First-principles data

| compound | symmetry | method | mean mass of the heavier carrier in r2SCAN [mₑ] |
|---|---|---|---|
| CdLi5O3 | P2/m, monoclinic | a calculation of effective masses (r2SCAN on HSE06's structure, without spin-orbit coupling) | 1.09 |